Simulation summary

When O interstitial in 5:1:3 (In:Ga:Zn) amorphous In-Ga-Zn oxide (at a site where it rests at charge 0 as a peroxide ion, with O bonded to Ga at 1.92 Å, In at 2.46 Å, In at 2.61 Å, and O bonded to Zn at 2.11 Å, In at 2.15 Å) is calculated with HSE06 hybrid DFT (remark: a learned potential made the glass; not checked against measurements, and a related check on crystals missed; a single hole may be bound too weakly; one site in one model), the effective correlation energy U is -0.33 eV.
When O at an interstitial site in low-density amorphous InGaZnO$_4$, ρ = 5.53 g cm⁻³ (at a site where it rests at charge 0 as a peroxide ion, with O bonded to Zn at 1.89 Å, In at 2.10 Å, and O bonded to Ga at 1.88 Å, Zn at 2.13 Å) is calculated with DD-PBE0 (remark: a learned potential made the glass; not checked against measurements, and a related check on crystals missed; a single hole may be bound too weakly; one site in one model; includes a lasting rearrangement of the glass), the effective correlation energy U is -0.73 eV.
We ran HSE06 hybrid DFT on V_O defect in the interface region of a-HfO$_2$ on a-InGa$_3$Zn$_2$O$_8$ (0.9 Å deep in the a-HfO$_2$ layer measured from interface 2, bonded to 2 Hf and 1 Zn) (remark: one site in one model; not converged with the cell's size; a lower structure may be missing; this method missed its lab check) and found that its effective correlation energy U (charge +1) is -0.83 eV.
When O interstitial in 4:2:3 (In:Ga:Zn) amorphous In-Ga-Zn oxide (at a site where it rests at charge 0 as a peroxide ion, with O bonded to Ga at 1.89 Å, Zn at 2.09 Å, and O bonded to Ga at 2.05 Å, Zn at 2.25 Å, In at 2.40 Å) is calculated with HISS (remark: a learned potential made the glass; not checked against measurements, and a related check on crystals missed; a single hole may be bound too weakly; one site in one model), the effective correlation energy U is -1.70 eV.